According to GW (G0W0 from PBE), ordered MoSe0.5Te1.5 (P3m1) (remark: doubtful) has a calculated band gap of 1.0 eV.